Calculated properties

[SevenNet-0 (machine-learned potential)] cubic ordered MgHf0.5Ti0.5O3 (Fm-3m, cubic): frequency of the lowest Γ-point optical mode (negative values denote imaginary frequencies) = -298.6 cm⁻¹
[PET-OMat-S (machine-learned potential)] rhombohedral As1 B1 Ga1 Sb1 (R3m, rhombohedral): frequency of the lowest Γ-point optical mode (negative values denote imaginary frequencies) = 30.53 cm⁻¹
[DFT (r2SCAN)] Sc3AlN4 (C2/m), -0.8% biaxial strain in the (001) plane: frequency of the lowest Γ-point optical mode (negative values denote imaginary frequencies) = 183.6 cm⁻¹
[DFT-PBEsol] germanium monotelluride, atomically thin sheet, under an in-plane biaxial strain of +0.5%: frequency of the lowest Γ-point optical mode (negative values denote imaginary frequencies) = 54.94 cm⁻¹
[DFT-PBEsol] tetragonal ordered Mg0.5Cd0.25Zn0.25O (P4/mmm, tetragonal), +2% (110) biaxial strain, out-of-plane dimension fixed: frequency of the lowest Γ-point optical mode (negative values denote imaginary frequencies) = 82.65 cm⁻¹
[PET-OMAD-S (machine-learned potential)] GaInPSb (Pmm2): frequency of the lowest Γ-point optical mode (negative values denote imaginary frequencies) = 56.16 cm⁻¹
[MACE-MPA-0 (machine-learned potential)] Ac2ZnSn (Fm-3m), -1% biaxial strain in the (001) plane: frequency of the lowest Γ-point optical mode (negative values denote imaginary frequencies) = 70.61 cm⁻¹
[DFT-PBEsol] trigonal ordered HgS0.5Te0.5 (P3m1, trigonal): frequency of the lowest Γ-point optical mode (negative values denote imaginary frequencies) = 14.67 cm⁻¹
[DFT (r2SCAN)] C14 TaMn2: frequency of the lowest Γ-point optical mode (negative values denote imaginary frequencies) = 71.74 cm⁻¹
[vdW-DF-cx] Bi1 Sb1 Te3, atomically thin sheet: frequency of the lowest Γ-point optical mode (negative values denote imaginary frequencies) = 43.48 cm⁻¹
[DFT-PBEsol] trigonal C2 K2 Pd1 (P-3m1, trigonal): frequency of the lowest Γ-point optical mode (negative values denote imaginary frequencies) = 52.66 cm⁻¹, average high-frequency dielectric constant = 5.668, long-wavelength refractive index n_∞ averaged over polarisation directions = 2.381
[SevenNet-l3i5 (machine-learned potential)] monoclinic C1 N2 Ta2 Zr1 (Cm, monoclinic): frequency of the lowest Γ-point optical mode (negative values denote imaginary frequencies) = 94.88 cm⁻¹
[SevenNet-0 (machine-learned potential)] monoclinic Re1 W7 (C2/m, monoclinic): frequency of the lowest Γ-point optical mode (negative values denote imaginary frequencies) = 56.61 cm⁻¹
[PET-MAD-S 1.6 (machine-learned potential)] B2NP (R3m), -1% biaxial strain in the (0001) plane: frequency of the lowest Γ-point optical mode (negative values denote imaginary frequencies) = 306.3 cm⁻¹
[SevenNet-l3i5 (machine-learned potential)] monoclinic Cu1 In1 Sn1 (Cm, monoclinic) (remark: doubtful): frequency of the lowest Γ-point optical mode (negative values denote imaginary frequencies) = 51.88 cm⁻¹
[PET-OMAD-S (machine-learned potential)] orthorhombic Ge1 Si2 (Imm2, orthorhombic), (001) in-plane biaxial strain of +1.6%: frequency of the lowest Γ-point optical mode (negative values denote imaginary frequencies) = 99.95 cm⁻¹
[DFT-PBEsol] KAuS (Cmcm), -2.4% uniaxial strain along [001]: frequency of the lowest Γ-point optical mode (negative values denote imaginary frequencies) = 43.14 cm⁻¹
[PET-MAD-S 1.6 (machine-learned potential)] tetragonal Br2 F1 Li1 (P4/mmm, tetragonal): frequency of the lowest Γ-point optical mode (negative values denote imaginary frequencies) = -273.4 cm⁻¹
[MACE-MPA-0 (machine-learned potential)] monoclinic B1 O3 Sb1 (P21/m, monoclinic): frequency of the lowest Γ-point optical mode (negative values denote imaginary frequencies) = -76.94 cm⁻¹
[DFT-PBE] cubic ordered Sn0.125Ge0.875 (P-43m, cubic): frequency of the lowest Γ-point optical mode (negative values denote imaginary frequencies) = 62.32 cm⁻¹
[MACE-MPA-0 (machine-learned potential)] monoclinic ordered Hf0.5Zr0.5NbO4 (Pm, monoclinic): frequency of the lowest Γ-point optical mode (negative values denote imaginary frequencies) = 79.38 cm⁻¹
[PET-OMat-S+D3(BJ) (machine-learned potential)] trigonal Al1 As2 In2 Sb1 (P3m1, trigonal), (0001) in-plane biaxial strain of +0.8%: frequency of the lowest Γ-point optical mode (negative values denote imaginary frequencies) = 30.43 cm⁻¹
[PET-OMat-S (machine-learned potential)] trigonal Ru2 W1 (P-3m1, trigonal): frequency of the lowest Γ-point optical mode (negative values denote imaginary frequencies) = -101.8 cm⁻¹
[SevenNet-l3i5 (machine-learned potential)] trigonal C3 Si2 Sn3 (P3m1, trigonal): frequency of the lowest Γ-point optical mode (negative values denote imaginary frequencies) = 17.13 cm⁻¹